(110) full-Heusler ScPd₂Sn surface, film 4.6 angstroms in thickness / PBEsol / electronic density of states near the Fermi level (within about 0.2 eV): 0.661 states/eV per atom
(101̄0) intermetallic Mg₃Y₃Pt₂Al surface (P6̄2m, No. 189), film 19.3 angstroms in thickness / HSE06 (remark: doubtful) / electronic density of states near the Fermi level (within about 0.2 eV): 0.597 states/eV per atom
(100) intermetallic U₂Ru₂Sn surface (P4/mbm, No. 127), film 7.5 angstroms in thickness / PBEsol+SOC / electronic density of states near the Fermi level (within about 0.2 eV): 2.276 states/eV per atom
(101̄0) intermetallic MgAu₄CuAl₂ surface (R3̄m, No. 166), film 5.1 angstroms in thickness / HSE12 (remark: doubtful: the cells may differ in a second way, such as a distortion that only some of them made, so their differences needn't come from the stated change) / electronic density of states near the Fermi level (within about 0.2 eV): 0.243 states/eV per atom
(101) intermetallic Pt₅Zn surface (P4/mmm, No. 123), film 10.7 angstroms in thickness / PBEsol (remark: doubtful) / electronic density of states near the Fermi level (within about 0.2 eV): 1.220 states/eV per atom
NiCuAl (Cmcm), (010) surface, 11.7 Å film / r2SCAN (remark: doubtful) / electronic density of states near the Fermi level (within about 0.2 eV): 0.498 states/eV per atom
indium tin antimonide InSnSb (P3m1, No. 156), (112̄0) surface plane, film 6.4 angstroms in thickness / HSE06 / electronic density of states near the Fermi level (within about 0.2 eV): 0.167 states/eV per atom
(101̄0) intermetallic Co₃Zn surface (R3̄m, No. 166), film 5.1 angstroms in thickness / PBEsol / electronic density of states near the Fermi level (within about 0.2 eV): 1.117 states/eV per atom / DOS spin polarization near EF: -61.86 % / maximum local spin moment: 1.838 μ_B
CaZn2AlSi (I-4m2), (100) surface, 6.0 Å film / r2SCAN / electronic density of states near the Fermi level (within about 0.2 eV): 0.445 states/eV per atom
intermetallic BaMg (P4/mmm, No. 123) / PBEsol / electronic density of states near the Fermi level (within about 0.2 eV): 0.860 states/eV per atom / average electron speed at the Fermi level: 4.948 10⁵ m/s
intermetallic Rh₂Ni₃, thin (0001)-oriented layer, thickness ≈ 10 Å, indexed as {111} in the underlying cubic cell, Co substituted for the outermost Ni / PBEsol+SOC / electronic density of states near the Fermi level (within about 0.2 eV): 1.342 states/eV per atom / maximum local spin moment: 1.932 μ_B / maximum absolute site-resolved orbital moment m_orb: 0.114 μ_B
intermetallic TaNb₁₁, thin (001)-oriented layer, ≈15-Å-thick layer / HSE06 / electronic density of states near the Fermi level (within about 0.2 eV): 0.754 states/eV per atom
(001) intermetallic Zr₂Zn₃ surface (Cmcm, No. 63), film 8.4 angstroms in thickness / PBEsol / electronic density of states near the Fermi level (within about 0.2 eV): 1.137 states/eV per atom
intermetallic La₅Ag₄ (C2/m, No. 12) / vdW-DF-cx / electronic density of states near the Fermi level (within about 0.2 eV): 1.289 states/eV per atom
intermetallic PtAuGa₂ (Pmc2₁, No. 26) / r2SCAN / electronic density of states near the Fermi level (within about 0.2 eV): 0.270 states/eV per atom
(010) intermetallic Ir₅Pt surface (Cmmm, No. 65), film 5.8 angstroms in thickness / r2SCAN+SOC / electronic density of states near the Fermi level (within about 0.2 eV): 1.196 states/eV per atom
Ca3Mg2In3 (Immm), (010) surface, 9.8 Å film / LDA / electronic density of states near the Fermi level (within about 0.2 eV): 0.539 states/eV per atom
(001) intermetallic LaRuIn₄ surface (Pmma, No. 51), film 7.4 angstroms in thickness / HSE06 / electronic density of states near the Fermi level (within about 0.2 eV): 0.599 states/eV per atom
manganese iron arsenide MnFeAs (F4̄3m, No. 216), (110) surface plane, film 7.7 angstroms in thickness / r2SCAN (remark: doubtful) / electronic density of states near the Fermi level (within about 0.2 eV): 0.621 states/eV per atom / DOS spin polarization near EF: 22.45 % / maximum local spin moment: 4.035 μ_B
silver manganese selenide AgMnSe₂ (R3m, No. 160), (112̄0) surface plane, film 3.7 angstroms in thickness / r2SCAN (remark: not the ground state) / electronic density of states near the Fermi level (within about 0.2 eV): 0.398 states/eV per atom / DOS spin polarization near EF: 100 % / maximum local spin moment: 3.957 μ_B
Ca2Pd2Ga (C2/c), (100) surface, 14.3 Å film / HSE06 / electronic density of states near the Fermi level (within about 0.2 eV): 0.373 states/eV per atom
(100) intermetallic Fe₃Al₂ surface (Fdd2, No. 43), film 4.3 angstroms in thickness / HSE06 (remark: doubtful: the cell's symmetry or starting geometry may have kept it from a lower structure) / electronic density of states near the Fermi level (within about 0.2 eV): 0.353 states/eV per atom / DOS spin polarization near EF: -33.98 % / maximum local spin moment: 3.044 μ_B
LaYRhCu (F-43m), (110) surface, 12.3 Å film / HSE06 / electronic density of states near the Fermi level (within about 0.2 eV): 0.624 states/eV per atom
tantalum selenide Ta₅Se₂ (I4/mmm, No. 139), 2D sheet, 2 ML / LDA / electronic density of states near the Fermi level (within about 0.2 eV): 0.687 states/eV per atom
Cu2SnBi (P-3m1), (10-10) surface, 11.0 Å film / PBEsol / electronic density of states near the Fermi level (within about 0.2 eV): 0.335 states/eV per atom
Y6AlSb2 (P-62m) / PBEsol / electronic density of states near the Fermi level (within about 0.2 eV): 1.698 states/eV per atom / isotropic shear modulus μ (Hill approximation): 29.77 GPa / Young's modulus (Voigt–Reuss–Hill average): 76.92 GPa / C11: 104.6 GPa / C12: 50.81 GPa / C13: 45.47 GPa
ScS (P63/mmc), (10-10) surface, 12.3 Å film / SCAN+rVV10 / electronic density of states near the Fermi level (within about 0.2 eV): 0.595 states/eV per atom
(100) intermetallic PtAu surface (Cmmm, No. 65), film 5.6 angstroms in thickness / r2SCAN+SOC (remark: doubtful) / electronic density of states near the Fermi level (within about 0.2 eV): 0.765 states/eV per atom
La6In2N (Fm-3m), (111) surface, 17.5 Å film / mBEEF / electronic density of states near the Fermi level (within about 0.2 eV): 0.944 states/eV per atom
gadolinium palladium antimonide GdPdSb₂ (P4/nmm, No. 129) / PBEsol / electronic density of states near the Fermi level (within about 0.2 eV): 0.719 states/eV per atom / DOS spin polarization near EF: -14.52 % / maximum local spin moment: 6.963 μ_B
MnFe3PtNi3 (P4mm), (110) surface, 7.3 Å film / PBEsol / electronic density of states near the Fermi level (within about 0.2 eV): 0.997 states/eV per atom / DOS spin polarization near EF: -50.04 % / maximum local spin moment: 3.893 μ_B
Ti3WIr2, (110) film, about 9 Å thick ({110} on the underlying cubic axes), with Rh for the outermost Ir / HSE03 / electronic density of states near the Fermi level (within about 0.2 eV): 0.738 states/eV per atom